Simulation summary

Task: estimate the DFT-r2SCAN result for monoclinic O₆SnY₂Zn (space group C2/m) (at 7.5 GPa).
Answer: longest Y bond length in the first coordination shell 2.296 Å and volumetric change -4.721 %

Q: What does DFT-r2SCAN give for orthorhombic yttrium sulfide (space group Fddd)?
A: The longest Y bond length in the first coordination shell is 2.779 Å.

Task: estimate the DFT-HSE06 result for monoclinic N₂STe₂Y₄ (space group C2/m) (+0.8% uniaxial strain along [001]).
Answer: longest Y bond length in the first coordination shell 2.336 Å and average strain perpendicular to the loading direction -0.212 %

Q: What does DFT-r2SCAN give for orthorhombic Ge₂IrY (space group Cmcm) (at 3 GPa)?
A: The longest Y bond length in the first coordination shell is 3.650 Å and the volumetric change is -2.326 %.

Q: What does DFT-r2SCAN give for Y4Co2Sn5 (space group C2/m) (-0.5% biaxial strain in the (010) plane)?
A: The longest Y bond length in the first coordination shell is 3.919 Å and the out-of-plane strain ε_⊥ for the (010) orientation is 0.408 %.

Task: estimate the DFT-r2SCAN result for Y3SiN (space group Cmcm).
Answer: longest Y bond length in the first coordination shell 2.466 Å

Q: What does DFT-r2SCAN give for monoclinic NbO₈ScTaY (space group P2) (+3% uniaxial strain along [100])?
A: The longest Y bond length in the first coordination shell is 2.389 Å and the average strain perpendicular to the loading direction is -1.449 %.

Task: estimate the DFT-r2SCAN result for orthorhombic CoIr₃Ni₂Y₆Zn₃ (space group Imm2).
Answer: longest Y bond length in the first coordination shell 3.581 Å

Task: estimate the DFT-r2SCAN result for monoclinic In₄O₉Y₂ (space group Cm) (+2% biaxial strain in the (001) plane).
Answer: longest Y bond length in the first coordination shell 2.515 Å and out-of-plane strain ε_⊥ for the (001) orientation -1.553 %

Q: What does DFT-HSE06 give for monoclinic SnTe₄Y₂ (space group Cm) (at 1 GPa)?
A: The longest Y bond length in the first coordination shell is 3.145 Å and the volumetric change is -2.935 %.

Q: What does DFT-PBEsol give for Y4Co3Zn (space group Pmm2) (+1% biaxial strain in the (010) plane)?
A: The longest Y bond length in the first coordination shell is 3.185 Å and the out-of-plane strain ε_⊥ for the (010) orientation is -1.155 %.

Task: estimate the DFT-HSE06 result for monoclinic AgSSeY (space group P2₁) (at 6 GPa).
Answer: longest Y bond length in the first coordination shell 2.819 Å and volumetric change -8.011 %

Q: What does DFT-HSE06 give for monoclinic Fr₃Lu₂S₆Y (space group C2/m) (at 2 GPa)?
A: The longest Y bond length in the first coordination shell is 2.748 Å and the volumetric change is -4.055 %.

Q: What does DFT-r2SCAN give for La3Y2LuO9 (space group P3m1) (-2.25% biaxial strain in the (10-10) plane, other dimensions held) (remark: doubtful: the result may have an error that comes from the set-up or the analysis)?
A: The longest Y bond length in the first coordination shell is 2.562 Å.

Q: What does DFT-r2SCAN give for orthorhombic Lu₂Pd₆Sc₃Y (space group Immm) (-1% uniaxial strain along [001])?
A: The longest Y bond length in the first coordination shell is 2.953 Å and the average strain perpendicular to the loading direction is 0.354 %.

Q: What does DFT-HSE06 give for orthorhombic O₄S₃Y₄ (space group Amm2) (at 4.5 GPa)?
A: The longest Y bond length in the first coordination shell is 2.268 Å and the volumetric change is -4.029 %.